## splitting of chemisorbed CH<sub>3</sub>CH into adsorbed CH<sub>2</sub>CH and a hydrogen adatom on Al-terminated RuAl(100)
RPBE//rev-vdW-DF2 results
remark: not checked against measurements
reaction energy (each species adsorbed separately): 0.13 eV

## C<sub>6</sub>H<sub>6</sub>(ad) → cyclo-CCHCHCHCHCH(ad) + H(ad) on molybdenum (111)
optB88-vdW//rev-vdW-DF2 results
remark: not checked against measurements
reaction energy (each species adsorbed separately): 0.16 eV

## the reaction Ir(MeCp)(cod)* + O* → Ir(cod)* + cyclo[C(CH3)(O)CHCHCHCH]* on Ir(111), cod: 1,5-cyclooctadiene
rev-vdW-DF2 results
remark: this method puts whole depositions too far uphill
reaction energy (each species adsorbed separately): -2.44 eV

## decomposition of surface-bound CH<sub>3</sub>NC(CH)O to surface-bound CH<sub>3</sub>NC(C)O and hydrogen adatom on Ru(10-11)
optB88-vdW//rev-vdW-DF2 results
remark: not checked against measurements
reaction energy (each species adsorbed separately): -0.23 eV

## (101)-oriented α-cristobalite SiO<sub>2</sub> with single ≡Si–OH groups at a surface concentration of 4.9 nm⁻², reaction O-H* + MoOCl4 → O-MoOCl3* + HCl, in-plane cell area 1.63 nm²
ωB97M-V//r²SCAN+rVV10 results
remark: not checked against measurements
reaction energy (from the separated reactants to the adsorbed products): -0.73 eV
reaction energy (from the separated reactants to the separated products): -0.29 eV
desorption energy of the gaseous product: 0.44 eV

## MoO<sub>2</sub>Cl<sub>2</sub>* + H* → MoO<sub>2</sub>Cl* + HCl* on the Si-terminated (10-11) surface of hexagonal MoSi<sub>2</sub>
r²SCAN+rVV10//rev-vdW-DF2 results
remark: this method puts whole depositions too far uphill
reaction energy (each species adsorbed separately): 1.24 eV

## reaction Ni(cyclo[CCHCHCHCH])(CH2CHCH2)* → Ni(CH2CHCH2)* + cyclo[CCHCHCHCH]* on Ni/Si-terminated NiSi(111)
RPBE//rev-vdW-DF2 results
remark: this method puts whole depositions too far uphill
reaction energy (each species adsorbed separately): -0.53 eV

## surface decomposition of SiH<sub>3</sub>OCH(CH<sub>3</sub>)<sub>2</sub>* to SiH<sub>2</sub>OCH(CH<sub>3</sub>)<sub>2</sub>* + H* on the Si termination of TiSi<sub>2</sub>(111) in the C54 phase
rev-vdW-DF2 results
remark: not checked against measurements
reaction energy (each species adsorbed separately): -0.52 eV